Within rev-vdW-DF2, MoH2Cp2 adsorbed on Mo(111) (remark: some starts fell apart, so it may be short-lived) is found to have a d_max(Mo-H) within the adsorbate of 1.91 Å.

MoH2(cyclo[CCHCHCHCH])Cp adsorbed on Si-terminated hexagonal MoSi2(10-11) was studied in rev-vdW-DF2, where its d_max(Mo-H) within the adsorbate equals 1.87 Å.